r2SCAN gives TaCu3S3Te in R3m (uniaxially strained by +2% along [1-100], zero transverse strain) a mh* (harmonic average over directions) of 0.650 m_0, a strain-induced change in total energy of 1.697 meV/atom and an axial stress under uniaxial loading (tensile positive) of 1.388 GPa.
rev-vdW-DF2 gives β-TeO2 in Pbca (at 8 GPa) a mh* (harmonic average over directions) of 0.687 m_0.
r2SCAN predicts that ZnCoAl4O8 (zinc cobalt aluminum oxide) in F-43m has a mh* (harmonic average over directions) of 4.262 m_0 and a largest atomic spin magnetic moment of 2.530 Bohr magnetons.
PBEsol predicts that SrSn3Ti4O12 (strontium tin titanium oxide) in Amm2 (remark: doubtful) has a mh* (harmonic average over directions) of 0.743 m_0.
r2SCAN+D3(BJ) predicts that C8H4N2S2 in P2_1/c (pressure: 4 GPa) has a mh* (harmonic average over directions) of 1.764 m_0.
r2SCAN predicts that GaAl3P4S12Se4 in P1 has a mh* (harmonic average over directions) of 0.951 m_0 and a median photon energy of the optical transitions of 6.356 eV.
PBEsol gives Cs3K2AgSb2 in R-3m (-1.2% biaxial strain in the (10-10) plane) (remark: doubtful) a mh* (harmonic average over directions) of 1.097 m_0.
PBEsol predicts that CsNa2P (cesium sodium phosphide) in R-3m (remark: doubtful: the gap is so narrow that the bands may be inverted) has a mh* (harmonic average over directions) of 0.242 m_0.
vdW-DF predicts that C8H18N2O4 in C2/m (remark: doubtful) has a mh* (harmonic average over directions) of 4.292 m_0.
r2SCAN predicts that AuRb2Cs2Br2Cl in P2/m (remark: doubtful) has a mh* (harmonic average over directions) of 1.946 m_0.
r2SCAN+rVV10 predicts that C26H34N4 in P-1 has a mh* (harmonic average over directions) of 2.089 m_0.
GAM predicts that ZnWO4 in P2/c (-2% biaxial strain in the (010) plane) (remark: doubtful) has a mh* (harmonic average over directions) of 1.450 m_0.